Simulation summary

Q: What does RPBE ΔSCF on r²SCAN+rVV10 geometries give for a Si atom (bonded to 4 C) of intact adsorbed SiMe4 on Ru(0001), with a quarter layer of O in hcp hollows (2×2) (coverage 0.99 per nm²) (remark: not checked against measurements; the hole is probably overscreened in this small cell)?
A: The core-level Si 2p3/2 binding-energy shift (relative to Si bonded to 4 C in gaseous SiMe4, after adding the adsorbate-free surface's work function) is -0.57 eV.

Task: estimate the HSE06 on r²SCAN geometries result for an O atom (bonded to 1 In and 2 Ga at 1.82 to 2.12 Å) in a-InGaO (In:Ga = 1:1) (pristine, quenched model 4) (remark: such values missed their lab check; a learned potential made the glass).
Answer: ¹⁷O quadrupole coupling constant (C_Q) 5.36 MHz

Task: estimate the r²SCAN+rVV10//rev-vdW-DF2 result for the reaction CHC* → CH* + C* on N-terminated ε-TaN(10-11) (remark: the same calculation in rev-vdW-DF2 missed its lab check).
Answer: barrier height from the adsorbed reactant to the transition state 2.49 eV

Q: What does r2SCAN give for aluminum at an interstitial site (Al_i) in NbC in No. 225 (remark: not checked against measurements)?
A: The solution energy of Al relative to bulk Al is 6.74 eV.

Q: What does r²SCAN+rVV10 give for polar orthorhombic ZrO2 (space group Pca2₁) ((011)-oriented film, +2% biaxial strain)?
A: The average Bader charge of Zr is 2.69 e and the average Bader charge of O is -1.35 e.

Q: What does RPBE//rev-vdW-DF2 give for an adlayer of cod on Pt(111) (1.69 nm² cell, cod: 1,5-cyclooctadiene) (remark: not checked against measurements)?
A: The mean adsorption energy per adsorbate at 0.6 per nm² (negative values mean binding) is -0.25 eV, the mean adsorption energy per adsorbate at 1.2 per nm² (negative values mean binding) is -0.09 eV, the mean adsorption energy per adsorbate at 1.8 per nm² (negative values mean binding) is 0.02 eV and the mean adsorption energy per adsorbate at 3.0 per nm² (negative values mean binding) is -0.12 eV.

Task: estimate the r2SCAN result for the (111) surface of TiSi2 in No. 70 (C54 structure, axes b < a < c, 18.6 Å slab, relaxed in the 1×1 cell, cut between atomic planes 0.28 Å apart, with Si outermost on both sides, for the outermost Si atom).
Answer: z − z_bulk (z along the outward surface normal) -0.31 Å, lateral atomic relaxation from the bulk-truncated position 1.02 Å, q_Bader -0.47 e and d_min(Si-Si) 2.354 Å

Q: What does PBEsol give for SiO2 in No. 152 (α-quartz-type, [0001] compressive loading, uniaxial stress conditions) (remark: past the first instability in r2SCAN)?
A: The σ_true (compression positive) at compressive strain ε = 14% is 12.9 GPa, the σ_true (compression positive) at compressive strain ε = 16% is 14.0 GPa, the σ_true (compression positive) at compressive strain ε = 18% is 14.5 GPa, the σ_true (compression positive) at compressive strain ε = 20% is 14.7 GPa, the σ_true (compression positive) at compressive strain ε = 22% is 14.6 GPa and the σ_true (compression positive) at compressive strain ε = 24% is 14.4 GPa.